Ba-Mg-Ag-Al compound BaMgAg2Al2 [No. 164] by HSE06 (remark: without LO-TO splitting) => maximum zone-center phonon frequency (no LO-TO splitting) 259 cm⁻¹
Pd-Au-In-Sn compound Pd2AuInSn [No. 156] by r2SCAN => atomic volume 19.3 Å^3/atom
Al3GaGeSb2Te [No. 8] by PBEsol => harmonic mean of the directional hole effective masses 0.165 m_0, isotropic shear modulus μ (Hill approximation) 29.00 GPa, isotropic Young's modulus in the Voigt–Reuss–Hill (VRH) scheme 73.54 GPa, frequency of the highest optical mode at Γ in the computed cell 352.2 cm⁻¹, ΔH_mix relative to Ga4GeSb2Te (I-42m) and Al4GeSb2Te (I-42m) 1.703 meV/atom, ν_VRH 0.268
Sr2Mg2PdPtSi4 [No. 21], (100) in-plane biaxial strain of +2.25%, no out-of-plane cell relaxation by PBEsol (remark: without LO-TO splitting) => maximum zone-center phonon frequency (no LO-TO splitting) 363 cm⁻¹